DFT results

formula & system & method & remark & result \\
\hline
interstitially incorporated O close to where an amorphous SiO₂ film meets a single layer of MoS₂ & 0.2 Å into the monolayer MoS2 from interface 1, bonded to 1 S at charge 0, bonded to 1 S at charge -2 & HSE06+D3(BJ) & one site in one model; one charge is only metastable; a charge may be bound only by the small cell; this method missed its lab check & (0/-1) charge transition level above the VBM of monolayer MoS₂ 2.21 eV; adiabatic (0/-1) trap level below the monolayer MoS₂ conduction band -0.09 eV; (0/-1) charge transition level above the VBM of amorphous SiO₂ 4.91 eV; trap depth below the conduction band of amorphous SiO₂, 0/-1 transition 2.56 eV \\
complex of one sulfur vacancy and 2 hydrogen atoms near the interface of amorphous HfO₂ on single-layer MoS₂ & 1.5 Å into the monolayer MoS2 from interface 1 & HSE06+D3(BJ) & one site in one model; the passivant doesn't stay bonded at the defect; its depth differs with its charge; a broken-symmetry spin state; this method missed its lab check & (+2/+1) charge transition level above the VBM of monolayer MoS₂ 1.25 eV \\
an S vacancy with added H near the interface of amorphous Al2O3 on monolayer MoS2 & 1.5 Å into the monolayer MoS2 from interface 1 & HISS & one site in one model; the same calculation in HSE06 missed its lab check & (0/-1) charge transition level above the VBM of monolayer MoS₂ 1.22 eV \\
S-vacancy–F complex near the interface of h-BN on a single MoS₂ layer & 1.5 Å into the monolayer MoS2 from interface 1 & HISS & one site in one model; includes a wider rearrangement of the stack; the same calculation in HSE06 missed its lab check & (+1/0) charge transition level above the VBM of monolayer MoS₂ 1.11 eV \\